Crystal; Symmetry; Method; Result
C10H10N4; P-1; r²SCAN+rVV10; distance to the next valence band 0.48 eV
Ra2YbMoO6; R-3m; r²SCAN+U; volume 15.1 Å³/atom
hexagonal Ba2SrGa2Al3; P63/mmc, no. 194; r2SCAN; "interband ε2 (3 eV) 15; interband ε2 (5 eV) 4.7"
Sr8Ca; I4/mmm; r2SCAN; "mean Bader basin volume (Sr) 52.4 Å³; mean Bader basin volume (Ca) 78.9 Å³"
hexagonal Bi2Nb3Se6; P63/mcm, no. 193; r²SCAN+rVV10; "states at the Fermi level per eV per atom of its element (Bi 6s) 0.006; states at the Fermi level per eV per atom of its element (Bi 6p) 0.087; states at the Fermi level per eV per atom of its element (Nb 4d) 1.03; states at the Fermi level per eV per atom of its element (Se 4p) 0.13"
tetragonal Fe3Co; P4/nmm, no. 129; r2SCAN; "shear modulus 97.6 GPa; Young's modulus 250 GPa; Poisson ratio 0.28; density 8.17 g/cm³; hydrostatic bulk modulus 192 GPa; universal anisotropy index 0.73"
monoclinic Ca2MnSbO6; P21/m, no. 11; r²SCAN+U; mean electron effective mass 1.40 m_e
orthorhombic Ti2VO6; Pnnm, no. 58; r²SCAN+U; "largest spin moment within a sphere 0.75 μB; mean spin splitting in the top 1 eV of filled states 0.016 eV; mean spin splitting in the bottom 1 eV of empty states 0.014 eV; best other order less best altermagnet 1.1 meV per magnetic atom"